{"compound": "Sr3Sc2Ge3O12", "space_group": "Ia-3d", "method": "r²SCAN", "Sc 3d electron count per atom (filled states)": 1.2, "DOS-weighted average of E − E_VBM over occupied Sc 3d states [eV]": -2.20, "Ge 4s electron count per atom (filled states)": 0.5, "DOS-weighted average of E − E_VBM over occupied Ge 4s states [eV]": -6.27, "Ge 4p electron count per atom (filled states)": 1.0, "DOS-weighted average of E − E_VBM over occupied Ge 4p states [eV]": -3.39}
{"compound": "Sr3Zr2Nb2O12", "space_group": "R-3m", "method": "r²SCAN", "Zr 4d electron count per atom (filled states)": 1.8, "DOS-weighted average of E − E_VBM over occupied Zr 4d states [eV]": -3.06, "Nb 4d electron count per atom (filled states)": 2.5, "DOS-weighted average of E − E_VBM over occupied Nb 4d states [eV]": -3.78, "O 2p electron count per atom (filled states)": 5.0, "DOS-weighted average of E − E_VBM over occupied O 2p states [eV]": -2.10}
{"compound": "La₂MnRh₃Ge₄", "space_group": "P-4m2", "method": "r²SCAN", "La 5d electron count per atom (filled states)": 2.1, "DOS-weighted average of E − EF over occupied La 5d states [eV]": -2.73, "La 4f electron count per atom (filled states)": 0.2, "DOS-weighted average of E − EF over occupied La 4f states [eV]": -2.05, "Mn 3d electron count per atom (filled states)": 5.6, "DOS-weighted average of E − EF over occupied Mn 3d states [eV]": -3.10}
{"compound": "Ti₅TaFe₄", "space_group": "P4/mmm", "method": "r²SCAN", "Ti 3d electron count per atom (filled states)": 2.9, "DOS-weighted average of E − EF over occupied Ti 3d states [eV]": -2.29, "Ta 5d electron count per atom (filled states)": 4.2, "DOS-weighted average of E − EF over occupied Ta 5d states [eV]": -1.90, "Fe 3d electron count per atom (filled states)": 7.0, "DOS-weighted average of E − EF over occupied Fe 3d states [eV]": -2.06}
{"compound": "Ti₄NbC₃N₂", "space_group": "R-3m", "method": "r²SCAN", "N 2p electron count per atom (filled states)": 4.2, "DOS-weighted average of E − EF over occupied N 2p states [eV]": -4.98}
{"compound": "Cs3LaAc2Te6", "space_group": "C2/m", "method": "r2SCAN+rVV10", "Cs 5p electron count per atom (filled states)": 6.0, "DOS-weighted average of E − E_VBM over occupied Cs 5p states [eV]": -8.10, "La 5d electron count per atom (filled states)": 1.7, "La 4f electron count per atom (filled states)": 0.2, "DOS-weighted average of E − E_VBM over occupied La 4f states [eV]": -0.56, "Ac 6d electron count per atom (filled states)": 1.8}
{"compound": "CaLa2Y2", "space_group": "P4/mbm", "method": "r²SCAN", "La 5d electron count per atom (filled states)": 2.7, "DOS-weighted average of E − EF over occupied La 5d states [eV]": -0.79, "La 4f electron count per atom (filled states)": 0.1, "DOS-weighted average of E − EF over occupied La 4f states [eV]": -0.49, "Y 4d electron count per atom (filled states)": 2.0, "DOS-weighted average of E − EF over occupied Y 4d states [eV]": -0.73}
{"compound": "TaZnAl", "space_group": "Amm2", "method": "r²SCAN", "Ta 5d electron count per atom (filled states)": 4.3, "DOS-weighted average of E − EF over occupied Ta 5d states [eV]": -1.94, "Zn 3d electron count per atom (filled states)": 9.9, "DOS-weighted average of E − EF over occupied Zn 3d states [eV]": -7.82, "Al 3p electron count per atom (filled states)": 2.7, "DOS-weighted average of E − EF over occupied Al 3p states [eV]": -4.07}
{"compound": "Fr2NbI2Br4", "space_group": "I4/mmm", "method": "r2SCAN+rVV10", "Nb 4d electron count per atom (filled states)": 3.7, "I 5p electron count per atom (filled states)": 5.4, "DOS-weighted average of E − E_VBM over occupied I 5p states [eV]": -2.33, "Br 4p electron count per atom (filled states)": 5.4, "DOS-weighted average of E − E_VBM over occupied Br 4p states [eV]": -3.26}
{"compound": "Ba₂BiHfO₆", "space_group": "I4/m", "method": "r²SCAN", "Ba 5p electron count per atom (filled states)": 5.9, "DOS-weighted average of E − EF over occupied Ba 5p states [eV]": -12.20, "Bi 6s electron count per atom (filled states)": 1.4, "DOS-weighted average of E − EF over occupied Bi 6s states [eV]": -9.05, "Bi 6p electron count per atom (filled states)": 1.2, "DOS-weighted average of E − EF over occupied Bi 6p states [eV]": -5.25}
{"compound": "Y₂Ni₄InSn₃", "space_group": "P-4m2", "method": "r²SCAN", "In 5p electron count per atom (filled states)": 2.3, "DOS-weighted average of E − EF over occupied In 5p states [eV]": -3.36, "Sn 5s electron count per atom (filled states)": 1.4, "DOS-weighted average of E − EF over occupied Sn 5s states [eV]": -7.99, "Sn 5p electron count per atom (filled states)": 3.1, "DOS-weighted average of E − EF over occupied Sn 5p states [eV]": -3.14}
{"compound": "Ti₁₂RhAl₃", "space_group": "P4/mmm", "method": "r²SCAN", "Ti 3d electron count per atom (filled states)": 2.9, "DOS-weighted average of E − EF over occupied Ti 3d states [eV]": -1.29, "Rh 4d electron count per atom (filled states)": 8.3, "DOS-weighted average of E − EF over occupied Rh 4d states [eV]": -2.76, "Al 3p electron count per atom (filled states)": 2.7, "DOS-weighted average of E − EF over occupied Al 3p states [eV]": -2.43}
{"compound": "BaCu2Sn2", "space_group": "C2/m", "method": "r²SCAN", "Ba 5p electron count per atom (filled states)": 6.0, "DOS-weighted average of E − EF over occupied Ba 5p states [eV]": -13.81, "Cu 3d electron count per atom (filled states)": 9.8, "DOS-weighted average of E − EF over occupied Cu 3d states [eV]": -3.15, "Sn 5s electron count per atom (filled states)": 1.6, "DOS-weighted average of E − EF over occupied Sn 5s states [eV]": -7.19}
{"compound": "Sc2CrSbO8", "space_group": "Cmmm", "method": "r2SCAN+U", "Sc 3d electron count per atom (filled states)": 1.1, "DOS-weighted average of E − E_VBM over occupied Sc 3d states [eV]": -3.19, "Cr 3d electron count per atom (filled states)": 3.8, "DOS-weighted average of E − E_VBM over occupied Cr 3d states [eV]": -3.81, "Sb 5s electron count per atom (filled states)": 0.7, "DOS-weighted average of E − E_VBM over occupied Sb 5s states [eV]": -8.13}
{"compound": "Sc₂Mg₂Ni", "space_group": "I4/mmm", "method": "r²SCAN", "Sc 3d electron count per atom (filled states)": 2.0, "DOS-weighted average of E − EF over occupied Sc 3d states [eV]": -1.75, "Ni 3d electron count per atom (filled states)": 8.9, "DOS-weighted average of E − EF over occupied Ni 3d states [eV]": -2.17}
{"compound": "ScTa₂Mn₉", "space_group": "R-3m", "method": "r²SCAN", "Sc 3d electron count per atom (filled states)": 2.0, "DOS-weighted average of E − EF over occupied Sc 3d states [eV]": -1.73, "Ta 5d electron count per atom (filled states)": 4.2, "DOS-weighted average of E − EF over occupied Ta 5d states [eV]": -2.13, "Mn 3d electron count per atom (filled states)": 5.7, "DOS-weighted average of E − EF over occupied Mn 3d states [eV]": -2.89}